Computed values

r2SCAN on r2SCAN+rVV10 geometries gives a Cl atom (no bond to the surface; accepting 2 H bonds from N) of reacted HCl (split into Cl (with no bond to the surface) and H (on N)) on silicon (100) surface (2×1) whose dimers each carry one hydrogen atom and one NH<sub>2</sub> group, with all the groups on the same side of the row (coverage 0.85 per nm²) (remark: other products may be lower) a Bader charge of Cl (ground state) of -0.75 e, a Bader charge of Cl (with the core hole, counting its charge) of 0.00 e and an adsorbate's gain of Bader electrons with the core hole (which overstates the charge transfer) of 0.25.
PBEsol on HSE06 geometries gives a Cu atom occupying a Ti lattice site (Cu<sub>Ti</sub>) in anatase TiO<sub>2</sub> (charge 0, spin 3/2, about C2v symmetry, nucleus: O with 2 Ti at 1.90 to 1.94 Å and 1 Cu at 1.99 Å, 1.99 Å from the atom with the most spin, mean of 2 alike) (remark: a lower, rearranged state exists) an isotropic ¹⁷O hyperfine coupling a of -19.1 MHz, an axial ¹⁷O hyperfine coupling b (A∥ = a + 2b) of -6.62 MHz, a quadrupole coupling eQVzz/h of ¹⁷O of -3.84 MHz and a net spin on the atom (in its Voronoi cell) of 0.134 electrons.
rev-vdW-DF2 gives SiBr2 adsorbed on Si-terminated ZrSi2(021) (axes c < a < b) (remark: this method missed its lab check on binding energies; some starts fell apart, so it may be short-lived) a harmonic free energy of adsorption at 10 Pa (200 °C) of -1.05 eV, a harmonic free energy of adsorption at 10 Pa (300 °C) of -0.79 eV and a harmonic free energy of adsorption at 10 Pa (400 °C) of -0.53 eV.
LAK on r2SCAN geometries predicts that an O atom (bonded to 2 In and 2 Ga; 2.58 Å from the defect) at an O vacancy holding one H (charge +1; as H on metal; the missing O was bonded to 1 In, 1 Ga and 1 Zn; nearest metals Ga at 2.0 Å, In at 2.3 Å, Zn at 2.5 Å, Ga at 2.8 Å and Ga at 3.2 Å) in amorphous InGaZnO4 (remark: such values missed their lab check; a learned potential made the glass) has a quadrupole coupling C_Q of ¹⁷O of 2.80 MHz.
ωB97X-D3(BJ) gives gaseous AlH(CF3)⁺ (singlet, rearranged, cation of: hydrido(trifluoromethyl)aluminium) a Al-H distance of 1.542 Å and a Al-C distance of 2.153 Å.
r2SCAN+rVV10 on rescaled rev-vdW-DF2 geometries gives a substitutional Sb impurity at a lattice site 3.7 Å beneath the (100) surface of Rh (remark: the same calculation in rev-vdW-DF2 missed its lab check on pure metals) a substitution energy (Sb taken from gaseous SbH3 minus 3/2 H2, Rh returned to solid Rh) of -1.78 eV.
r2SCAN+rVV10 gives an m-HfO<sub>2</sub> (-101) slab in vacuum (P21/c, 8 cation layers) (with 3 NH3 taken up on each face per 35 Å² cell) (remark: not checked against measurements; some molecules are loosely bound and turn easily; sensitive to the arrangement of H) an effective coordination number in cation layer 1 (counted from the face with the higher vacuum level) of 6.2, an effective coordination number in cation layer 2 (counted from the face with the higher vacuum level) of 6.8, an effective coordination number in cation layer 3 (counted from the face with the higher vacuum level) of 6.7, an effective coordination number in cation layer 4 (counted from the face with the higher vacuum level) of 6.7, an effective coordination number in cation layer 5 (counted from the face with the higher vacuum level) of 6.8 and an effective coordination number in cation layer 6 (counted from the face with the higher vacuum level) of 6.7.
DFT-PBEsol gives arsenic substituted for silicon at the (011) twin boundary in C54-structured TiSi<sub>2</sub> (one solute atom per 1.13 nm², with a the shortest axis and c the longest) (remark: not checked against measurements) a Rice-Wang change in the work of separation per solute atom (negative if embrittling) (solute at its most stable site on either fracture surface) of -1.15 eV.
r2SCAN on a learned potential's geometries predicts that one additional F atom incorporated in an amorphous Mo<sub>2</sub>C matrix (mean over cells) (remark: an unconverged hop may be higher; a learned potential made the glass) has a mean hop length along the easiest endless path of 1.4 Å.
r2SCAN+rVV10 gives a pseudomorphic Rh overlayer on Ni(100) (2 monolayers) a work function of 5.32 eV, a shortest distance from the first layer to substrate Ni of 2.58 Å, a Bader charge per atom of the first layer of -0.05 e, a magnitude of the top layer's Hirshfeld spin moment per atom of 0.14 μB and a top layer's d-band centre relative to the Fermi level of -2.16 eV.
DFT-r2SCAN predicts that a Fe atom occupying a B lattice site (Fe<sub>B</sub>) in BN [F-43m] has a Bader charge of the Fe atom (defect charge +1) of 1.33 e, a Bader charge of the Fe atom (defect charge -1) of 1.17 e and a Bader charge of the Fe atom (defect charge -2) of 0.79 e.
DFT-r2SCAN gives W substituting for Ir at the Σ3 (112)[1-10] symmetric tilt grain boundary in CsCl-type IrAl (substituting for Ir 1.4 Å from the boundary plane, one solute atom per 0.88 nm²) (remark: not checked against measurements) a segregation energy from a substitutional site in bulk IrAl (negative if bound) of 0.23 eV.